Computed values

With r²SCAN+rVV10, we obtain for a shorted capacitor of wurtzite Al0.67Sc0.33N (0001) between Mo(110) electrodes (8 cation planes thick, ordered alloy with zigzag chains of the rarer cation, bcc Mo strained to fit the film, abrupt single-domain model, polarized from bottom to top, with one N vacancy in the outermost layer at the top interface, one per 83 Å², neutral cell, planes counted from the interface that the polarization points away from) (remark: not checked against measurements) a mean cation Bader charge in cation plane 7 of 2.22 e and a mean cation Bader charge in cation plane 8 of 1.84 e. With r²SCAN+rVV10, we obtain for a metal-ferroelectric-metal stack of (001)-oriented P4mm PbZr0.5Ti0.5O3 and Ir(001) electrodes at zero bias (16 cation planes thick, ending in (Zr,Ti)O2 below and PbO above, ordered alloy, fcc Ir strained to fit the film, abrupt single-domain model, polarized toward the top interface, planes counted from the interface that the polarization points away from) (remark: not checked against measurements) a mean cation Bader charge in cation plane 7 of 2.45 e, a mean cation Bader charge in cation plane 8 of 1.40 e, a mean cation Bader charge in cation plane 9 of 2.45 e, a mean cation Bader charge in cation plane 10 of 1.40 e, a mean cation Bader charge in cation plane 11 of 2.45 e and a mean cation Bader charge in cation plane 12 of 1.40 e. Calculations on the RhAl/Ga0.67Sc0.33N/RhAl stack in short circuit ((0001)-oriented wurtzite film, Rh-terminated (001) electrodes) (8 cation layers, ordered alloy with the minority cation in zigzag chains, CsCl-structure RhAl electrodes strained to the film's in-plane lattice, abrupt interfaces, single domain, layer 1 at the interface the polarization points away from) with r²SCAN+rVV10 (remark: not checked against measurements) yield a mean cation Bader charge in cation plane 7 of 1.69 e and a mean cation Bader charge in cation plane 8 of 1.48 e. Calculations on a short-circuited Pt(111)/wurtzite Al0.67Sc0.33N(0001)/Pt(111) capacitor (8 cation planes thick, ordered alloy with zigzag chains of the rarer cation, fcc Pt strained to fit the film, abrupt single-domain model, with W in place of the metal of the electrode's first plane at its top interface, polarized away from the top interface, planes counted from the interface that the polarization points away from) with r²SCAN+rVV10 (remark: not checked against measurements) yield a mean cation Bader charge in cation plane 7 of 2.23 e and a mean cation Bader charge in cation plane 8 of 2.18 e. Calculations on the TiN/Al0.67Sc0.33N/TiN stack in short circuit ((0001)-oriented wurtzite film, Ti-terminated (111) electrodes) (8 cation planes thick, ordered alloy with zigzag chains of the rarer cation, rock-salt TiN strained to fit the film, abrupt single-domain model, with 1 N removed and 1 O added for each outermost cation at its top interface, polarized away from the top interface, planes counted from the interface that the polarization points away from) with r²SCAN+rVV10 (remark: not checked against measurements; the electrode is strained by up to 5.6%) yield a mean cation Bader charge in cation plane 7 of 2.22 e and a mean cation Bader charge in cation plane 8 of 1.75 e. With r²SCAN+rVV10, we obtain for a shorted capacitor of wurtzite Al0.67Sc0.33N (0001) on Pt(111) and under Hf-ended HfN(111) (8 cation planes thick, ordered alloy with zigzag chains of the rarer cation, fcc Pt and rock-salt HfN strained to fit the film, abrupt single-domain model, polarized toward the top interface, planes counted from the interface that the polarization points away from) (remark: not checked against measurements) a mean cation Bader charge in cation plane 7 of 2.22 e and a mean cation Bader charge in cation plane 8 of 1.51 e. With r²SCAN+rVV10, we obtain for an orthorhombic (Pca2_1) Hf0.5Zr0.5O2(001) ferroelectric capacitor with W(110) electrodes at zero bias (8 cation planes thick, ordered alloy, bcc W strained to fit the film, abrupt single-domain model, polarization counted from cubic fluorite, with Zr in place of all the outermost cations at its top interface, polarized away from the top interface, planes counted from the interface that the polarization points away from) (remark: not checked against measurements) a mean cation Bader charge in cation plane 7 of 2.66 e and a mean cation Bader charge in cation plane 8 of 2.29 e. With r²SCAN+rVV10, we obtain for the IrAl/Ga0.67Sc0.33N/IrAl stack in short circuit ((0001)-oriented wurtzite film, Al-terminated (001) electrodes) (8 cation layers, ordered alloy with the minority cation in zigzag chains, CsCl-structure IrAl electrodes strained to the film's in-plane lattice, abrupt interfaces, single domain, layer 1 at the interface the polarization points away from) (remark: not checked against measurements) a mean cation Bader charge in cation plane 7 of 1.69 e and a mean cation Bader charge in cation plane 8 of 1.15 e.